near-interfacial O_i defect in an a-SiO₂/a-InGaZnO₄ stack, 0.4 Å into the amorphous InGaZnO4 from interface 2, bonded to 1 O + 1 Si at charge +1, bonded to 1 Si + 1 Zn at charge -2 by HISS (remark: one site in one model; the defect moves or rebonds away from this site; the same calculation in HSE06 missed its lab check) -> (+1/0) charge transition level above the a-InGaZnO₄ VBM 1.13 eV
oxygen vacancy (V_O) close to the interface between amorphous Al₂O₃ and amorphous InGaZnO₄, 1.2 Å into the amorphous Al2O3 from interface 1 by TASK (remark: one site in one model; a metastable level in HSE06; includes a wider rearrangement of the stack; the same calculation in HSE06 missed its lab check) -> (+1/0) charge transition level above the a-InGaZnO₄ VBM 1.67 eV